When RbBiHf2O6 (rubidium bismuth hafnium oxide) [R3] is calculated with DFT-r2SCAN, the mean atomic volume is 14.5 Å³/atom.
When HfTi2Os3 [P-3m1] is calculated with DFT-r2SCAN, the mean atomic volume is 15.5 Å³/atom.
When ZrIBr [P-6m2] is calculated with r2SCAN+rVV10, the mean atomic volume is 28.0 Å³/atom.
When Ac2Te3Cl [P2_1/c] is calculated with r2SCAN+D4, the mean atomic volume is 32.7 Å³/atom.
We ran DFT-r2SCAN on Ba2Au3Ge5 (barium gold germanide) [P4mm] and found that its mean atomic volume is 22.9 Å³/atom.
When HfS2 (hafnium sulfide) [I4_1/amd] is calculated with DFT-r2SCAN, the mean atomic volume is 23.6 Å³/atom.
When Li2NiCoO4 (lithium nickel cobalt oxide) [P2/m] is calculated with r2SCAN+U, the mean atomic volume is 8.2 Å³/atom.
When Sr2Pt4As3 (strontium platinum arsenide) [I-4m2] is calculated with DFT-r2SCAN, the mean atomic volume is 20.7 Å³/atom.